First-principles data

1. tin on the indium site with added fluorine near the interface of a-HfO2 on a-In2O3, 0.3 Å into the amorphous In2O3 from interface 1: HISS (remark: one site in one model; shallow levels aren't counted; includes a wider rearrangement of the stack; its depth differs with its charge) stable charge state q at EF = EV (amorphous In2O3) 2 e, stable defect charge for the Fermi level at the bottom of the conduction band of amorphous In2O3 0.00 e
2. amorphous In-Ga-O with In:Ga = 1:2, O atom (neighbours Ga at 1.83 Å (which has 4 O), Ga at 1.85 Å (4 O), In at 2.53 Å (6 O); 2.79 Å from the defect) at an O vacancy (charge +2; the missing O was bonded to 1 In and 3 Ga; nearest metals Ga at 1.8 Å, Ga at 2.3 Å, In at 2.8 Å, Ga at 3.2 Å and Ga at 3.5 Å): r²SCAN (remark: not checked against measurements; a learned potential made the glass; without the cell's charged background, about 0.2 eV higher per unit of positive charge; with the core hole its sign may differ) initial-state contribution to the O 1s binding energy shift from the average over O atoms in the defect-free film -0.10 eV, defect-induced initial-state shift in the O 1s binding energy of the same atom -0.41 eV
3. monoclinic hafnium oxide, complex of a Ca-on-Hf substitution and a W-on-Hf substitution, charge -1, spin 1/2, about C1 symmetry, nucleus: Hf with 7 O at 2.03 to 2.33 Å, 3.4 Å from the atom with the most spin: r²SCAN on HSE06 geometries (remark: hardly checked against measurements for such a metal; the isotropic part lacks core polarization) isotropic hyperfine coupling constant of ¹⁷⁷Hf 5.55 MHz, ¹⁷⁷Hf anisotropic hyperfine parameter b (A∥ = a + 2b) 0.71 MHz
4. amorphous Ga-Zn oxide (Ga:Zn = 1:2), O atom (bonded to 2 Ga and 1 Zn; 2.82 Å from the defect) at an O vacancy holding one H (charge -1; as H on metal; the missing O was bonded to 3 Ga; nearest metals Ga at 1.5 Å, Ga at 1.9 Å, Ga at 2.0 Å, Zn at 2.5 Å and Zn at 3.4 Å): HSE06 on r²SCAN geometries (remark: such values missed their lab check; a learned potential made the glass; it may ionize in a larger cell; metals trap two of the electrons, and in HSE06 such forms are almost never as stable as charge +1; the sign means little, as η is near 1) C_Q(¹⁷O) 5.48 MHz